Q: What does PBEsol + Boltzmann transport with a constant mean free path give for Sr3Ge2N2 in P21/m (r2SCAN structure, axes b < a < c) (remark: not checked against measurements)?
A: The transverse orbital magnetoresistance Δρ/ρ at Bλ = 100 T nm (averaged over three axes) is 1.4 %, the transverse orbital magnetoresistance Δρ/ρ at Bλ = 1000 T nm (averaged over three axes) is 71 %, the orbital Δρ∥/ρ0 averaged over three axes at Bℓ = 100 T·nm is 1.1 % and the orbital Δρ∥/ρ0 averaged over three axes at Bℓ = 1000 T·nm is 46 %.

Task: estimate the PBEsol + Boltzmann transport with a constant mean free path result for ZrTi2Ga4 in I4/mmm, tetragonal (crystal structure from r2SCAN) (remark: not checked against measurements).
Answer: transverse orbital magnetoresistance Δρ/ρ at Bλ = 100 T nm (averaged over three axes) 1.1 %, transverse orbital magnetoresistance Δρ/ρ at Bλ = 1000 T nm (averaged over three axes) 36 %, orbital Δρ∥/ρ0 averaged over three axes at Bℓ = 100 T·nm 0.54 % and orbital Δρ∥/ρ0 averaged over three axes at Bℓ = 1000 T·nm 12 %